{"compound": "Ca₂₃CuSn₄O₃₂", "space_group": "Amm2, no. 38", "method": "r²SCANh", "V/N [Å3/atom]": 14.2}
{"compound": "GdHf₂N₃", "space_group": "P3̄m1, no. 164", "method": "r2SCAN", "V/N [Å3/atom]": 12.6}
{"compound": "Cu₃SiO₄", "space_group": "Cccm, no. 66", "method": "r²SCAN+U+rVV10", "V/N [Å3/atom]": 12.3}
{"compound": "Tl₃VO₄ (thallium(I) orthovanadate)", "space_group": "Imm2, no. 44", "method": "r2SCAN", "V/N [Å3/atom]": 19.7}
{"compound": "KGaTe₂", "space_group": "I4̄2d, no. 122", "method": "HSE06", "V/N [Å3/atom]": 37.0}
{"compound": "Th₂AsON", "space_group": "P3m1, no. 156", "method": "HSE06", "V/N [Å3/atom]": 19.7}
{"compound": "InSbSe", "space_group": "Pm, no. 6", "method": "r²SCAN+rVV10", "V/N [Å3/atom]": 33.5}
{"compound": "Y₄Sb₃Se", "space_group": "R3̄m, no. 166", "method": "r2SCAN", "V/N [Å3/atom]": 28.4}
{"compound": "Y₅Hg₃", "space_group": "P6₃/mcm, no. 193", "method": "r²SCAN+rVV10", "V/N [Å3/atom]": 27.3}
{"compound": "ZrZn₈Si₇Sb₄As₁₂", "space_group": "P1, no. 1", "method": "r²SCANh", "V/N [Å3/atom]": 23.1}
{"compound": "PuIrGe₂", "space_group": "Immm, no. 71", "method": "r2SCAN", "V/N [Å3/atom]": 19.4}
{"compound": "MnFe₃O₅", "space_group": "Cmcm, no. 63", "method": "r²SCAN+U", "V/N [Å3/atom]": 10.2}
{"compound": "Nb2PtTe6", "space_group": "C2/m", "method": "vdW-DF-cx", "V/N [Å3/atom]": 26.1}
{"compound": "TlCu₄S₃", "space_group": "P4/mmm, no. 123", "method": "PBEsol", "V/N [Å3/atom]": 16.8}
{"compound": "Zr₂GeSiTe₂", "space_group": "P4̄m2, no. 115", "method": "r²SCAN+rVV10", "V/N [Å3/atom]": 22.6}
{"compound": "Li₅Ga₄", "space_group": "P3̄m1, no. 164", "method": "r2SCAN", "V/N [Å3/atom]": 14.8}